DFT results

DFT-r2SCAN predicts that Be4ThN4 (space group I422) has a calculated density of 5.37 g cm⁻³ and an E_coh of 5.54 eV atom⁻¹.